First-principles data

When a substitutional Bi impurity at the Sn site (Bi(Sn)) in Ba5Al5Sn [P-6m2, #187] (1 in 4) is calculated with PET-MAD-S 1.6 (machine-learned potential), the substitution energy E_sub is -0.9 eV.
We ran AM05 on a neutral Cd vacancy (V(Cd)) (site 3 of 3) in Cd3Ga2GeO8 [Cm, #8] (28-atom cell) and found that its cell spin magnetic moment is 2 Bohr magnetons and its highest spin magnetic moment among all atomic sites is 0.459 Bohr magnetons.
When Sc2C3N6 [R32, #155] is calculated with r²SCAN+rVV10 (remark: doubtful), the conduction-band effective mass is 0.97 m0.
When a Sr2CuO2ClI(100) slab [I4mm, #107] (9.9 Å film) is calculated with HISS (remark: doubtful: it includes the strain energy of another functional's geometry), the surface energy γ is 0.8 J/m2.
When a substitutional Au impurity at the Cu site (Au(Cu)) in CuAl2O4 [I41/amd, #141] (1 in 4) is calculated with OFR2 (remark: doubtful: it includes the strain energy of another functional's geometry), the substitution energy E_sub is 2.9 eV.
We ran GGA-PBEsol on a neutral Zn vacancy (V(Zn)) in CuZn2Al [I4/mmm, #139] (36-atom cell, from the pure elements) and found that its formation energy is 0.5 eV.
We ran GGA-PBEsol on Ag2In [I41/amd, #141] and found that its near-Fermi-level density of states (DOS, window half-width ≈ 0.4 eV) is 0.288 states/eV per atom.
We ran GGA-PBEsol on Ga substituting for In (site 2 of 2) in In3AlSb4 [I-42m] (1 in 12) and found that its substitution energy E_sub is 0.0 eV.
Measurements on TiS2 (1T, P-3m1) find a band gap of 0.17 eV. When TiS2 [P42/mnm] is calculated with GGA-PBEsol, the calculated E_g is 0.0 eV.
We ran LDA on a HfTi2Al4(101) slab [I4/mmm, #139] (8.3 Å film) and found that its near-Fermi-level density of states (DOS, window half-width ≈ 0.2 eV) is 0.880 states/eV per atom.
When HfTiTa2Si2 [Fmm2, #42] is calculated with r²SCAN, the near-Fermi-level density of states (DOS, window half-width ≈ 0.4 eV) is 0.491 states/eV per atom and the formation energy referenced to the I4/mmm phases of TiTaSi and HfTaSi is 10.01 meV per atom.
We ran GGA-PBEsol on a substitutional F impurity at the O site (F(O)) (site 1 of 3) in Li3MnO4 [Pmn21, #31] (6.25% F) and found that its cell spin magnetic moment is 9 Bohr magnetons and its highest spin magnetic moment among all atomic sites is 2.232 Bohr magnetons.
When neutral antisite Al on the Y sublattice (Al(Y)) in YSc2Al [P4/mmm, #123] (32-atom cell) is calculated with r²SCAN, the mean outward displacement of first-shell atoms from the defect site is -0.118 angstrom and the largest displacement magnitude among host-lattice atoms is 0.184 angstrom.
We ran BEEF-vdW on NaScAs2O7 [C2, #5] and found that its conduction-band effective mass is 0.57 m0.
We ran r²SCAN on PdAl2 [Pnma, #62] and found that its near-Fermi-level density of states (DOS, window half-width ≈ 0.4 eV) is 0.214 states/eV per atom.
When a neutral Pb vacancy (V(Pb)) in RbPb2Br5 [I4/mcm, #140] (32-atom cell, from the pure elements) is calculated with GGA-PBEsol, the formation energy is 3.6 eV.